Calculated properties

Crystal; Functional; Remark; Relative energy of the substitutional Ru–vacancy pair on Rh sites, referenced to the most stable Ru state there [eV]
migration of Ru atoms through the bulk rhodium lattice; RPBE; "the same calculation in r2SCAN missed its lab check; not relaxed in its magnetic state"; 1.68